DFT results

Calculations on the Ca_Hf–F_O center in monoclinic HfO₂ (P2₁/c) (charge 0, spin 1/2, on the O site with 3 Hf at a mean 2.08 Å, about C1 symmetry, nucleus: O with 2 Hf at 2.04 to 2.12 Å, 1 O at 2.13 Å and 1 Ca at 2.35 Å, with the most spin) with r²SCAN on HSE06 geometries (remark: this charge is never the stable one) yield a nuclear quadrupole coupling constant of ¹⁷O of -9.70 MHz and a Voronoi spin population of the atom of 0.574 electrons. Calculations on Nb_Al in alpha-Al₂O₃ (charge -1, spin 3/2, about C3 symmetry, nucleus: O with 3 Al at 1.79 to 1.93 Å and 1 Nb at 2.11 Å, 2.11 Å from the atom with the most spin, mean of 3 alike) with r²SCAN on HSE06 geometries yield a nuclear quadrupole coupling constant of ¹⁷O of 2.11 MHz and a Voronoi spin population of the atom of 0.119 electrons.